- amorphous In-Ga-Zn oxide (In:Ga:Zn = 2:1:3), Zn atom (bonded to 4 O; 3.98 Å from the defect) at an O vacancy holding one H (charge +1; as H on metal; the missing O was bonded to 2 In and 2 Zn; nearest metals Zn at 1.8 Å, In at 2.0 Å, In at 2.5 Å, Zn at 2.7 Å and In at 3.5 Å): r²SCAN (remark: not checked against measurements; a learned potential made the glass; without the cell's charged background, about 0.2 eV higher per unit of positive charge; with the core hole its sign may differ) initial-state Zn 1s binding-energy shift (relative to its element's mean in the defect-free film) 0.33 eV, initial-state Zn 1s binding-energy shift (relative to the same atom without the defect) 0.18 eV
- a free-standing (100) film of 8 cation layers cut from tetragonal (P42/nmc) Hf0.5Zr0.5O2, indexed on a 3.6 × 3.6 × 5.2 Å cell, Hf and Zr in alternate planes, 1×2 cell, bare: r²SCAN+rVV10 (remark: not checked against measurements; it may have no barrier to the lower form; only metastable) surface stress along the cell's 5.18 Å edge (positive if tensile) -0.13 N/m, surface stress perpendicular to the cell's 5.18 Å edge (positive if tensile) 8.35 N/m, magnitude of the shear surface stress along the cell's 5.18 Å edge 0.01 N/m
- V_O near the orthorhombic HfO2(100)/amorphous Al2O3 interface, 5.1 Å into the amorphous Al2O3 from interface 2, at a site bonded to 3 Al, Fermi level at the VBM of orthorhombic HfO2, against O2 molecules: r²SCAN (remark: one site in one model; a lower structure may be missing; not checked against measurements) formation energy (charge +2) 1.73 eV
- O diffusion in Rh toward the stepped (211) surface, oxygen overlayer of 9.9 atoms/nm² (7 per cell), most loosely bound atom migrating from its most stable interstitial site in the top 2.15 Å to its most stable adsorption site, others left adsorbed: RPBE on rescaled rev-vdW-DF2 geometries (remark: not checked against measurements; metastable, as a structure with another adatom moved lies lower; the saddle leads to a state with another adatom moved) overall barrier (without zero-point energy) 0.01 eV